Calculated properties

RPBE-D3//r2SCAN+rVV10 gives Al(NMe2)3 adsorbed on hydroxylated monoclinic ZrO2(-111), with 4.5 bridging OH per nm² (undissociated, 0.75 molecules/nm²) (remark: not checked against measurements; counts from the monomer, though the vapour can be largely dimers; a bond of the surface opens) an adsorption energy E_ads (negative = exothermic) of -2.97 eV. r2SCAN+rVV10 gives SiCl4 on Si0.5Ge0.5(100) where every dimer has OH on its Si atom and H on its Ge atom, these alternating sides along the row (undissociated, 0.82 molecules/nm²) (remark: not checked against measurements; one random arrangement of the alloy) an adsorption energy E_ads (negative = exothermic) of -0.36 eV.